Within r2SCAN, BaMg<sub>2</sub>F<sub>8</sub> (C2/m) is found to have a 5p orbital population per Ba atom (occupied states) of 6.0, a band center ε_5p − E<sub>VBM</sub> of occupied Ba states of -8.93 eV, a 2p orbital population per F atom (occupied states) of 5.6 and a band center ε_2p − E<sub>VBM</sub> of occupied F states of -1.93 eV.
Within HSE06, Tl<sub>2</sub>AgNbS<sub>4</sub> (Fddd) is found to have a calculated E<sub>g</sub>^dir of 2.62 eV, a calculated band gap in the presence of spin-orbit coupling of 2.53 eV and a calculated minimum direct band gap with spin-orbit coupling of 2.55 eV.
Na<sub>2</sub>MnGe<sub>2</sub>S<sub>6</sub> (Cc) was studied in r2SCAN, where its net spin moment equals 0.00 Bohr magnetons per atom.
Within HSE06, CsAgO2 (Cmcm) is found to have a calculated energy gap of 2.78 eV.